DFT results

* BiSbSe3, sheet, two layers, turned 180°, Se over Bi: DFT-LDA calculated smallest direct gap 0.415 eV
* Zn₂PBr, two-dimensional (2D) nanosheet, double layer, interlayer rotation 180°, Br at the P top site: HSE06 hybrid DFT calculated smallest direct gap 1.031 eV
* WSe2, sheet: r2SCAN meta-GGA calculated smallest direct gap 1.743 eV
* MoSe2, sheet, two layers, turned 180°, Se over a hollow: r2SCAN meta-GGA calculated smallest direct gap 1.610 eV
* WSTe, sheet, two layers, parallel, S over W: HSE06 hybrid DFT calculated smallest direct gap 0.855 eV
* Sb₂Se₂Te, two-dimensional (2D) nanosheet, parallel-stacked bilayer, Se on top of Se: DFT-LDA calculated smallest direct gap 0.677 eV
* Ge2Sb2S5, sheet, two layers, turned 180°, S over S: GLLB-SC calculated smallest direct gap 1.092 eV
* LuTlPI, two-dimensional (2D) nanosheet: HSE06 hybrid DFT calculated smallest direct gap 3.412 eV
* WS₂, two-dimensional (2D) nanosheet, double layer, interlayer rotation 180°, S at the W top site: DFT-LDA calculated smallest direct gap 1.942 eV
* SnSe₂, two-dimensional (2D) nanosheet: r2SCAN meta-GGA calculated smallest direct gap 1.464 eV
* WSeTe, two-dimensional (2D) nanosheet, bilayer, parallel stacking, Te over Se: PBE+D3(BJ) calculated smallest direct gap 0.949 eV
* Bi₂Te₂Se, two-dimensional (2D) nanosheet, bilayer, 180° twist, Te on top of Te: revPBE+D3(BJ) calculated smallest direct gap 0.918 eV